Calculated properties

* Mo thermal ALD on Mo(110) (precursor: Mo(C5H5)2H2, reactant: N2H4), doses: 10 Pa for 2 s then 100 Pa for 10 s, with 5 s purges: a mean-field microkinetic model on r²SCAN+rVV10//rev-vdW-DF2 (worse than guessing on published processes) (remark: this model missed its lab check; the model has no sink for the precursor's carbon, so any that stays limits growth; saturation is unsure, as dense layers rebuild the surface; no growth of Mo, with solid C favoured; that may be false, as this functional puts deposition too far uphill) net per-cycle Mo growth at 200 °C 0.00 atoms/nm², net per-cycle Mo growth at 300 °C 0.00 atoms/nm²